Compound; Space group; Case; Theory; N↑ − N↓ summed over all Al atoms [electrons]; N↑ − N↓ summed over all C atoms [electrons]; N↑ − N↓ summed over all Mg atoms [electrons]; N↑ − N↓ summed over all O atoms [electrons]
alpha-Al2O3; R-3c; C on O's site next to Mg on Al's site, charge -1, spin 1, about C1 symmetry; r2SCAN on HSE06 geometries; 0.12; 1.48; 0.05; 0.35